Calculated properties

Within HSE06, a neutral N self-interstitial (N_i) in Nb2Ta3N5 in P-6m2, No. 187 (40 atoms per supercell, pure elements as reference) (remark: doubtful: it includes the strain energy of another functional's geometry) is found to have a defect formation energy of 4.6 eV.
Within PBEsol, substitutional S on the Cl site (S_Cl) (2-fold site) in PuK2Cl6 in C2/m, No. 12 (1 out of 24) is found to have a net spin moment of the cell of 15 μB and a largest spin moment on one atom of 3.944 μB.
Within AM05, a slab model of the (101) surface of InZn2Hf3 (thickness ≈ 12 Å, indexed as {301} in the underlying tetragonal cell) is found to have a density of states within about 0.2 eV of the Fermi level of 1.015 states/eV per atom.
Within PBEsol, In3AlO4 in Amm2, No. 38 (remark: doubtful) is found to have a hole mass (harmonic mean over directions) of 0.305 m_e.